Calculated properties

| Formula | Space group | System | Functional | Result |
|---|---|---|---|---|
| intermetallic ThBi | No. 74 | - | HSE06 | density of states within about 0.4 eV of the Fermi level 0.802 states/eV per atom |
| SnSi9C2 | No. 156 | - | rMS-RPBEl | density of states within about 0.4 eV of the Fermi level 0.122 states/eV per atom |
| Au2B | Pnnm | at 4 GPa | SCAN | density of states within about 0.4 eV of the Fermi level 0.296 states/eV per atom |
| NbW3SSe7 | No. 156 | at 4.5 GPa | LAK | density of states within about 0.4 eV of the Fermi level 0.205 states/eV per atom |
| intermetallic HfMn2Al5 | No. 139 | - | r2SCAN | density of states within about 0.4 eV of the Fermi level 0.362 states/eV per atom; largest spin moment on one atom 2.573 μB |
| ZrSn3S7Te | No. 156 | uniaxial [1-100] strain of +0.8% | vdW-DF2 | density of states within about 0.4 eV of the Fermi level 0.187 states/eV per atom |
| intermetallic Ti3MoPd2 | No. 164 | - | LDA | density of states within about 0.4 eV of the Fermi level 1.023 states/eV per atom |
| Sc5HfN5 | C2/m | at 6 GPa | WC | density of states within about 0.4 eV of the Fermi level 0.278 states/eV per atom |